## Hf₃S₂SeTe₃ in Cm, 2D form, 1-layer
HSE06+D3(BJ) results
remark: doubtful: it includes the strain energy of another functional's geometry
formation energy from the elements: -1.19 eV/atom

## AlGa₅N₃As₃ in P31m
SCAN results
remark: doubtful: it includes the strain energy of another functional's geometry
formation energy from the elements: -0.23 eV/atom

## AlHf₄C₂Se in P-6m2
r2SCAN+SOC results
remark: doubtful: it includes the strain energy of another functional's geometry
formation energy from the elements: -1.05 eV/atom

## ordered MgSe₀.₁₂₅Te₀.₈₇₅ in Pmm2
BLYP results
formation energy from the elements: -1.12 eV/atom

## Sn₃Pd₂ in P6₃/mmc
PBEsol results
formation energy from the elements: -0.48 eV/atom

## AlGa₃In₂P₄Sb₂ in Cm
AM05 results
remark: doubtful: it includes the strain energy of another functional's geometry
formation energy from the elements: -0.20 eV/atom

## CdMg₂Se₃ in Cc
PET-OMAD-S+D3(BJ) (machine-learned potential) results
formation energy from the elements: -0.94 eV/atom

## Mg₃SeTe₂ in Cc
HSE06 results
formation energy from the elements: -1.16 eV/atom